Computed values

| Formula | Space group | Theory | Remark | Result |
|---|---|---|---|---|
| Sr2PtP2 | C2/m, #12 | HSE06 | - | calculated band gap 0.00 eV |
| Ca2Cu2Sn | Immm | r2SCAN | - | ⟨q_Bader⟩(Ca) 1.34 e; ⟨q_Bader⟩(Cu) -0.74 e; ⟨q_Bader⟩(Sn) -1.20 e |
| Cs3In3(PO4)4 | C2/c, #15 | r2SCAN | - | average Bader volume of Cs 35.9 Å^3; average Bader volume of In 11.8 Å^3; average Bader volume of P 2.9 Å^3; average Bader volume of O 16.0 Å^3 |
| CePrGeBr2 | P3m1 | r2SCAN+rVV10 | - | total magnetization excluding the 4f moments of praseodymium 0.00 μB per formula unit |
| Ba3Ga4Sn7 | C2/m | r2SCAN | - | mean atomic volume 28.4 Å3/atom |
| Cs4SeF2 | Cmcm, #63 | r2SCAN with spin–orbit coupling | - | r2SCAN+SOC band gap 2.49 eV |
| Fr2MoOCl5 | I4mm, #107 | r2SCAN+U+rVV10 | - | conduction-band effective mass parallel to the ab plane 20 m₀; electron mass parallel to the c-axis 8.9 m₀ |
| CaPuCl6 | R-3, #148 | r2SCAN+U | - | mean atomic volume 29.2 Å3/atom |
| SrMgRhZn | R3m | r2SCAN | - | real part ε_1 of the complex permittivity for 633 nm light -7.0; ε_2 at 633 nm 15 |
| Cs3SbAt | C2/m | r2SCAN+rVV10 | - | ⟨q_Bader⟩(Cs) 0.70 e; ⟨q_Bader⟩(Sb) -1.30 e; ⟨q_Bader⟩(At) -0.81 e |
| BaNiRhAs2 | I-4m2 | r2SCAN | - | abs(C_Q) for Ni 6.42 MHz; position of the highest-frequency peak in the nickel NQR spectrum 3.21 MHz; V_zz at the Rh nucleus 2.10 ×10²¹ V/m²; η of the EFG at Rh 0.00; V_zz at the As nucleus 1.01 ×10²¹ V/m²; η of the EFG at As 0.33 |
| RbPbPaO5 | C2/c, #15 | r2SCAN | - | E_above_hull 101 meV/atom; atomisation energy per atom 5.38 eV atom⁻¹; ρ_calc 6.57 g/cm³; formation energy E_f calculated with spin–orbit coupling (SOC) -2.348 eV atom⁻¹ |
| Sr2ZnGa4Ge3 | P-4m2, #115 | r2SCAN | - | imaginary part of the interband dielectric function at 3 eV 17; imaginary part of the interband dielectric function at 5 eV 6.5 |
| LuCo(CO3)2 | R-3, #148 | HSE06 | - | calculated minimum direct band gap 2.18 eV |
| CsAuPo | Pmma | r2SCAN shifted to the HSE06 gap with spin–orbit coupling | - | refractive index along the a axis at 589 nm 3.80; n (E ∥ b, λ = 589 nm) 2.31; c-axis refractive index at 589 nm 4.44 |
| CsPrTiS4 | P21/m, #11 | r2SCAN+rVV10 shifted to the HSE06 gap | 4f levels left out | direct absorption edge (α = 1 μm⁻¹) 3.24 eV; calculated offset of the absorption onset above the band gap 0.14 eV; direct absorption edge (α = 10 μm⁻¹) 3.48 eV; α at 589 nm (direct transitions only) 0.00 per μm; ideal solar cell efficiency for a 0.5 μm thick absorber with direct absorption only 2.6 % |